Relaxed structures from a DFT study of interstitial Na at the Lomer edge dislocation in Si (Fd-3m)

They can include metastable forms and reference structures, such as a clean host or a free molecule. Learned potentials proposed many of the starting structures, and made any amorphous part.

The defect in the dipole's cell (NaSi560, charge -1), relaxed in r2SCAN:
561
Lattice="19.118 -19.3038 -1.9265 19.1181 19.3038 1.9234 0 0 15.3992" pbc="T T T"
Si 19.201 -17.247 -0.001
Si 21.219 -15.866 -0.002
Si 17.393 -15.838 -0.001
Si 15.896 -11.674 0.001
Si 19.633 -11.737 -0.001
Si 23.474 -11.736 -0.003
Si 12.126 -11.549 0.002
Si 25.455 -10.375 -0.002
Si 10.191 -10.287 0.001
Si 14.051 -10.288 0
Si 17.787 -10.315 0
Si 21.558 -10.346 -0.002
Si 8.276 -6.468 0
Si 12.122 -6.466 -0.001
Si 15.835 -6.303 -0.001
Si 19.539 -6.194 -0.003
Si 23.397 -6.172 -0.003
Si 27.335 -6.058 0.003
Si 31.282 -6.055 0.004
Si 10.198 -5.235 0
Si 6.492 -5.019 0
Si 13.905 -5.017 0
Si 17.59 -4.811 -0.002
Si 21.403 -4.803 -0.002
Si 25.288 -4.745 0.001
Si 33.335 -4.741 0.003
Si 9.012 -1.242 -0.001
Si 11.395 -1.239 0
Si 5.416 -0.764 0
Si 14.99 -0.762 -0.001
Si 1.544 -0.708 0.001
Si 18.849 -0.71 -0.001
Si 22.708 -0.676 0
Si 35.907 -0.664 0
Si 26.637 -0.54 0.01
Si 31.967 -0.535 0.01
Si 29.31 -4.624 0.051
Si 18.85 -18.591 1.923
Si 17.582 -14.481 1.923
Si 21.398 -14.496 1.923
Si 19.535 -13.105 1.923
Si 23.401 -13.139 1.922
Si 15.826 -12.991 1.924
Si 10.195 -9.005 1.925
Si 14.055 -9.002 1.924
Si 17.789 -8.978 1.924
Si 21.558 -8.955 1.922
Si 25.449 -8.941 1.924
Si 29.311 -8.933 1.924
Si 8.261 -7.743 1.925
Si 12.129 -7.741 1.925
Si 15.9 -7.616 1.924
Si 19.637 -7.56 1.923
Si 23.477 -7.571 1.923
Si 27.375 -7.494 1.929
Si 10.201 -3.989 1.925
Si 6.588 -3.718 1.925
Si 13.816 -3.714 1.925
Si 17.401 -3.455 1.923
Si 21.218 -3.434 1.922
Si 25.156 -3.345 1.923
Si 33.461 -3.339 1.925
Si 29.303 -3.108 1.932
Si 8.511 -2.475 1.924
Si 11.891 -2.474 1.925
Si 4.989 -2.097 1.925
Si 15.418 -2.095 1.924
Si 19.212 -2.051 1.924
Si 23.062 -2.024 1.924
Si 35.568 -2.019 1.923
Si 27.049 -1.897 1.926
Si 31.563 -1.896 1.926
Si 7.947 1.895 1.925
Si 12.453 1.897 1.925
Si 3.943 2.022 1.925
Si 16.443 2.029 1.925
Si 20.292 2.059 1.925
Si 24.08 2.106 1.929
Si 34.523 2.108 1.926
Si 27.612 2.48 1.925
Si 30.995 2.482 1.926
Si 10.203 3.109 1.925
Si 6.05 3.341 1.924
Si 14.347 3.345 1.926
Si 18.286 3.438 1.926
Si 22.099 3.465 1.928
Si 25.686 3.721 1.924
Si 32.92 3.725 1.923
Si 29.303 3.994 1.923
Si 8.26 7.479 1.924
Si 12.129 7.481 1.925
Si 16.031 7.571 1.926
Si 19.868 7.57 1.927
Si 23.605 7.627 1.926
Si 27.376 7.753 1.926
Si 10.197 8.921 1.926
Si 14.056 8.93 1.927
Si 17.946 8.96 1.927
Si 21.715 8.988 1.925
Si 25.45 9.014 1.925
Si 23.682 12.998 1.923
Si 16.109 13.136 1.926
Si 19.975 13.111 1.925
Si 18.11 14.499 1.925
Si 21.927 14.49 1.924
Si 19.201 -17.247 3.847
Si 21.219 -15.866 3.847
Si 17.393 -15.838 3.847
Si 15.896 -11.674 3.847
Si 19.633 -11.736 3.847
Si 23.473 -11.738 3.847
Si 12.126 -11.549 3.847
Si 25.453 -10.378 3.847
Si 10.191 -10.287 3.849
Si 14.051 -10.288 3.848
Si 17.787 -10.315 3.848
Si 21.558 -10.346 3.846
Si 12.121 -6.466 3.849
Si 15.835 -6.303 3.849
Si 19.54 -6.193 3.847
Si 23.399 -6.17 3.846
Si 27.345 -6.043 3.847
Si 31.272 -6.04 3.848
Si 10.198 -5.235 3.85
Si 6.492 -5.019 3.85
Si 13.905 -5.017 3.849
Si 17.59 -4.811 3.848
Si 21.403 -4.804 3.847
Si 25.29 -4.744 3.846
Si 33.332 -4.741 3.848
Si 29.31 -4.581 3.847
Si 9.012 -1.242 3.849
Si 14.99 -0.762 3.849
Si 1.542 -0.708 3.85
Si 18.851 -0.71 3.848
Si 22.711 -0.675 3.847
Si 35.904 -0.664 3.847
Si 26.647 -0.546 3.847
Si 31.957 -0.541 3.847
Si 7.551 0.545 3.849
Si 12.854 0.55 3.85
Si 3.607 0.669 3.849
Si 20.655 0.718 3.849
Si 24.511 0.769 3.85
Si 34.096 0.769 3.846
Si 28.11 1.241 3.847
Si 30.494 1.244 3.848
Si 10.199 4.571 3.849
Si 6.176 4.739 3.849
Si 25.599 5.024 3.848
Si 33.013 5.027 3.848
Si 29.306 5.241 3.848
Si 8.239 6.034 3.849
Si 23.668 6.31 3.849
Si 27.383 6.473 3.848
Si 31.229 6.475 3.848
Si 21.719 10.325 3.849
Si 25.454 10.299 3.849
Si 19.873 11.744 3.85
Si 23.61 11.685 3.849
Si 22.119 15.846 3.849
Si 18.292 15.87 3.85
Si 20.309 17.252 3.849
Si 8.276 -6.468 3.85
Si 11.395 -1.239 3.85
Si 5.415 -0.764 3.85
Si 16.792 0.681 3.85
Si 14.217 4.741 3.851
Si 18.103 4.806 3.851
Si 21.911 4.82 3.851
Si 12.159 6.037 3.85
Si 16.107 6.171 3.851
Si 19.962 6.202 3.851
Si 14.057 10.363 3.852
Si 17.949 10.351 3.851
Si 16.031 11.735 3.852
Si 12.133 11.81 3.856
Si 18.852 -18.59 5.772
Si 17.583 -14.479 5.769
Si 21.399 -14.496 5.772
Si 19.537 -13.104 5.771
Si 23.401 -13.138 5.772
Si 15.829 -12.987 5.772
Si 10.195 -9.006 5.774
Si 14.054 -9.004 5.773
Si 17.788 -8.979 5.773
Si 21.557 -8.956 5.771
Si 25.449 -8.942 5.769
Si 29.312 -8.933 5.771
Si 8.261 -7.744 5.775
Si 12.129 -7.742 5.774
Si 15.899 -7.617 5.774
Si 19.636 -7.561 5.772
Si 23.477 -7.571 5.77
Si 27.375 -7.494 5.765
Si 10.201 -3.989 5.775
Si 6.588 -3.718 5.775
Si 13.816 -3.714 5.774
Si 17.401 -3.455 5.772
Si 21.219 -3.434 5.771
Si 25.156 -3.345 5.769
Si 33.461 -3.339 5.771
Si 29.303 -3.108 5.762
Si 8.511 -2.475 5.774
Si 11.891 -2.474 5.775
Si 4.989 -2.097 5.775
Si 15.418 -2.095 5.774
Si 19.212 -2.051 5.773
Si 23.062 -2.024 5.771
Si 35.568 -2.019 5.771
Si 27.049 -1.897 5.769
Si 31.563 -1.896 5.769
Si 7.947 1.895 5.774
Si 12.453 1.897 5.775
Si 3.942 2.022 5.774
Si 16.443 2.029 5.775
Si 20.292 2.058 5.773
Si 24.08 2.105 5.771
Si 34.523 2.107 5.768
Si 27.612 2.48 5.769
Si 30.995 2.482 5.77
Si 10.203 3.109 5.774
Si 6.05 3.341 5.774
Si 14.347 3.345 5.776
Si 18.286 3.438 5.776
Si 22.1 3.465 5.775
Si 25.686 3.721 5.772
Si 32.919 3.724 5.772
Si 29.303 3.994 5.772
Si 8.261 7.479 5.774
Si 12.13 7.48 5.775
Si 16.032 7.569 5.775
Si 19.868 7.57 5.775
Si 23.605 7.627 5.772
Si 27.376 7.753 5.771
Si 10.198 8.92 5.774
Si 14.058 8.927 5.775
Si 17.947 8.96 5.775
Si 21.715 8.988 5.773
Si 25.45 9.014 5.772
Si 23.681 12.998 5.774
Si 16.107 13.138 5.775
Si 19.974 13.112 5.775
Si 18.109 14.499 5.774
Si 21.927 14.49 5.774
Si 29.31 -4.624 7.643
Si 19.203 -17.246 7.697
Si 21.22 -15.866 7.697
Si 17.399 -15.832 7.695
Si 15.896 -11.675 7.698
Si 19.632 -11.737 7.697
Si 23.474 -11.736 7.696
Si 12.125 -11.55 7.698
Si 25.455 -10.375 7.696
Si 10.191 -10.287 7.699
Si 14.051 -10.288 7.699
Si 17.787 -10.316 7.698
Si 21.558 -10.347 7.696
Si 8.276 -6.468 7.7
Si 12.122 -6.466 7.699
Si 15.835 -6.303 7.699
Si 19.539 -6.194 7.696
Si 23.397 -6.172 7.695
Si 27.335 -6.058 7.69
Si 31.283 -6.055 7.691
Si 10.198 -5.235 7.7
Si 6.492 -5.02 7.699
Si 13.905 -5.017 7.699
Si 17.59 -4.811 7.697
Si 21.403 -4.804 7.696
Si 25.288 -4.745 7.692
Si 33.336 -4.741 7.693
Si 9.012 -1.242 7.699
Si 11.395 -1.239 7.7
Si 5.415 -0.764 7.7
Si 14.99 -0.762 7.698
Si 1.543 -0.708 7.699
Si 18.849 -0.71 7.698
Si 22.708 -0.676 7.695
Si 35.907 -0.664 7.694
Si 26.637 -0.541 7.686
Si 31.966 -0.535 7.685
Si 7.552 0.545 7.699
Si 12.854 0.55 7.7
Si 3.608 0.669 7.699
Si 16.791 0.681 7.7
Si 20.652 0.719 7.699
Si 24.504 0.773 7.695
Si 34.103 0.773 7.691
Si 28.109 1.238 7.691
Si 30.493 1.242 7.692
Si 10.199 4.571 7.699
Si 6.176 4.739 7.699
Si 14.217 4.741 7.7
Si 18.102 4.806 7.7
Si 21.909 4.822 7.697
Si 25.596 5.031 7.692
Si 33.017 5.034 7.692
Si 29.306 5.252 7.69
Si 8.239 6.034 7.699
Si 12.159 6.037 7.7
Si 16.107 6.171 7.701
Si 19.961 6.204 7.699
Si 23.665 6.314 7.697
Si 27.381 6.479 7.696
Si 31.231 6.481 7.695
Si 17.95 10.35 7.7
Si 21.72 10.323 7.698
Si 25.455 10.298 7.698
Si 14.057 10.362 7.697
Si 16.032 11.735 7.699
Si 19.874 11.743 7.699
Si 23.61 11.684 7.698
Si 12.134 11.81 7.693
Si 22.119 15.846 7.699
Si 18.292 15.87 7.699
Si 20.309 17.252 7.698
Si 18.858 -18.588 9.623
Si 17.582 -14.479 9.623
Si 21.398 -14.495 9.622
Si 19.536 -13.103 9.622
Si 23.402 -13.138 9.622
Si 15.828 -12.987 9.624
Si 10.195 -9.006 9.624
Si 14.054 -9.004 9.624
Si 17.789 -8.979 9.623
Si 21.557 -8.956 9.621
Si 25.45 -8.941 9.621
Si 29.312 -8.934 9.621
Si 8.261 -7.744 9.625
Si 12.129 -7.742 9.624
Si 15.899 -7.617 9.624
Si 19.636 -7.561 9.622
Si 23.476 -7.572 9.62
Si 27.377 -7.494 9.619
Si 10.201 -3.989 9.625
Si 6.589 -3.718 9.624
Si 13.816 -3.715 9.624
Si 17.399 -3.455 9.622
Si 21.212 -3.436 9.621
Si 25.133 -3.355 9.622
Si 33.483 -3.35 9.624
Si 29.303 -3.196 9.559
Si 8.512 -2.475 9.624
Si 11.891 -2.474 9.625
Si 4.99 -2.097 9.625
Si 15.416 -2.095 9.623
Si 19.209 -2.05 9.623
Si 23.052 -2.023 9.621
Si 35.579 -2.018 9.619
Si 27.006 -1.894 9.607
Si 31.606 -1.893 9.606
Si 7.947 1.895 9.624
Si 12.453 1.897 9.624
Si 3.943 2.022 9.624
Si 16.442 2.029 9.624
Si 20.289 2.059 9.623
Si 24.073 2.116 9.611
Si 34.528 2.117 9.609
Si 27.607 2.501 9.595
Si 30.998 2.503 9.597
Si 10.203 3.109 9.624
Si 6.051 3.342 9.623
Si 14.346 3.345 9.626
Si 18.285 3.439 9.626
Si 22.093 3.471 9.623
Si 25.678 3.733 9.619
Si 32.927 3.737 9.619
Si 29.303 4.009 9.616
Si 8.26 7.479 9.623
Si 12.129 7.481 9.624
Si 16.031 7.571 9.625
Si 19.869 7.569 9.625
Si 23.605 7.627 9.623
Si 27.376 7.753 9.622
Si 10.197 8.921 9.623
Si 14.056 8.93 9.624
Si 17.947 8.96 9.625
Si 21.716 8.988 9.624
Si 25.45 9.013 9.623
Si 23.682 12.997 9.623
Si 16.109 13.136 9.624
Si 19.975 13.111 9.624
Si 18.11 14.499 9.623
Si 21.928 14.49 9.623
Si 19.203 -17.246 11.549
Si 21.22 -15.865 11.547
Si 15.896 -11.675 11.549
Si 19.633 -11.737 11.548
Si 23.474 -11.736 11.546
Si 12.125 -11.549 11.55
Si 25.455 -10.375 11.546
Si 10.191 -10.287 11.55
Si 14.051 -10.288 11.549
Si 17.787 -10.315 11.548
Si 21.558 -10.346 11.546
Si 8.276 -6.469 11.55
Si 12.121 -6.467 11.549
Si 15.835 -6.304 11.549
Si 19.538 -6.194 11.547
Si 23.395 -6.175 11.546
Si 27.337 -6.055 11.546
Si 31.28 -6.052 11.547
Si 10.198 -5.235 11.549
Si 6.493 -5.02 11.549
Si 13.905 -5.017 11.549
Si 17.589 -4.811 11.547
Si 21.401 -4.804 11.547
Si 25.286 -4.749 11.546
Si 33.337 -4.746 11.548
Si 29.31 -4.612 11.546
Na 29.298 -1.264 11.549
Si 9.012 -1.242 11.549
Si 11.395 -1.239 11.55
Si 5.417 -0.764 11.55
Si 14.989 -0.762 11.548
Si 1.547 -0.708 11.55
Si 18.846 -0.71 11.548
Si 22.696 -0.679 11.547
Si 35.918 -0.668 11.547
Si 26.578 -0.511 11.547
Si 32.021 -0.503 11.547
Si 7.552 0.545 11.549
Si 12.853 0.551 11.55
Si 3.61 0.669 11.549
Si 20.647 0.721 11.549
Si 24.464 0.802 11.55
Si 34.14 0.8 11.546
Si 28.072 1.311 11.546
Si 30.527 1.314 11.547
Si 10.199 4.571 11.549
Si 6.176 4.74 11.548
Si 25.597 5.03 11.548
Si 33.015 5.033 11.548
Si 29.306 5.248 11.547
Si 8.239 6.034 11.549
Si 12.159 6.038 11.55
Si 23.666 6.314 11.548
Si 27.382 6.478 11.548
Si 31.229 6.48 11.547
Si 17.95 10.349 11.55
Si 21.72 10.323 11.549
Si 25.455 10.298 11.548
Si 14.056 10.363 11.549
Si 16.032 11.734 11.549
Si 19.874 11.743 11.549
Si 23.61 11.684 11.548
Si 12.131 11.811 11.547
Si 22.122 15.845 11.549
Si 18.299 15.868 11.549
Si 20.313 17.253 11.548
Si 17.398 -15.832 11.55
Si 16.789 0.682 11.55
Si 14.217 4.741 11.55
Si 18.102 4.807 11.55
Si 21.91 4.822 11.55
Si 16.106 6.172 11.551
Si 19.961 6.203 11.551
Si 18.852 -18.591 13.474
Si 17.584 -14.479 13.476
Si 21.399 -14.495 13.473
Si 19.537 -13.103 13.473
Si 23.402 -13.137 13.472
Si 15.829 -12.987 13.475
Si 10.195 -9.006 13.475
Si 14.054 -9.004 13.474
Si 17.788 -8.98 13.473
Si 21.557 -8.956 13.472
Si 25.45 -8.941 13.472
Si 29.312 -8.934 13.472
Si 8.261 -7.744 13.475
Si 12.129 -7.742 13.474
Si 15.899 -7.617 13.474
Si 19.636 -7.561 13.472
Si 23.476 -7.572 13.472
Si 27.377 -7.494 13.474
Si 10.201 -3.989 13.474
Si 6.589 -3.718 13.474
Si 13.816 -3.715 13.474
Si 17.399 -3.455 13.472
Si 21.212 -3.436 13.471
Si 25.133 -3.355 13.469
Si 33.483 -3.35 13.471
Si 29.302 -3.196 13.533
Si 8.512 -2.475 13.474
Si 11.89 -2.474 13.475
Si 4.99 -2.097 13.475
Si 15.416 -2.094 13.473
Si 19.209 -2.05 13.473
Si 23.052 -2.022 13.474
Si 35.579 -2.017 13.474
Si 27.006 -1.894 13.488
Si 31.606 -1.893 13.488
Si 7.947 1.895 13.474
Si 12.453 1.897 13.475
Si 3.943 2.022 13.474
Si 16.442 2.029 13.475
Si 20.289 2.06 13.475
Si 24.073 2.116 13.487
Si 34.528 2.117 13.484
Si 27.607 2.501 13.498
Si 30.998 2.503 13.498
Si 10.203 3.109 13.474
Si 6.051 3.342 13.473
Si 14.346 3.345 13.476
Si 18.285 3.44 13.476
Si 22.093 3.471 13.479
Si 25.677 3.733 13.477
Si 32.927 3.736 13.476
Si 29.302 4.01 13.478
Si 8.261 7.479 13.473
Si 12.13 7.481 13.474
Si 16.031 7.571 13.476
Si 19.868 7.569 13.475
Si 23.605 7.627 13.474
Si 27.376 7.753 13.474
Si 10.197 8.921 13.474
Si 14.056 8.93 13.475
Si 17.947 8.96 13.475
Si 21.716 8.988 13.474
Si 25.45 9.013 13.473
Si 23.682 12.997 13.473
Si 16.111 13.133 13.475
Si 19.976 13.11 13.474
Si 18.112 14.499 13.474
Si 21.928 14.489 13.474
Si 7.552 0.545 15.399
Si 12.854 0.55 15.399
Si 3.608 0.669 15.399
Si 16.791 0.681 15.4
Si 20.652 0.719 15.4
Si 24.503 0.774 15.405
Si 34.103 0.774 15.401
Si 28.109 1.239 15.402
Si 30.494 1.242 15.403
Si 10.199 4.572 15.399
Si 6.176 4.74 15.398
Si 14.216 4.741 15.401
Si 18.102 4.807 15.401
Si 21.909 4.823 15.404
Si 25.595 5.031 15.403
Si 33.017 5.034 15.403
Si 29.306 5.252 15.405
Si 8.239 6.035 15.399
Si 12.159 6.038 15.4
Si 16.106 6.172 15.401
Si 19.96 6.204 15.402
Si 23.665 6.314 15.401
Si 27.381 6.479 15.4
Si 31.231 6.481 15.4
Si 17.95 10.349 15.401
Si 21.72 10.323 15.399
Si 25.455 10.298 15.399
Si 14.056 10.363 15.4
Si 16.032 11.734 15.401
Si 19.874 11.743 15.399
Si 23.61 11.684 15.398
Si 12.131 11.811 15.401
Si 22.121 15.845 15.399
Si 18.298 15.868 15.399
Si 20.313 17.253 15.398
